Computed values

| compound | space group | system | functional | lowest optical phonon at the zone centre (negative if imaginary) [cm⁻¹] |
|---|---|---|---|---|
| ordered CdSe0.5Te0.5 | No. 160 | +1.5% biaxial strain in the (0001) plane | vdW-DF2 | 27.33 |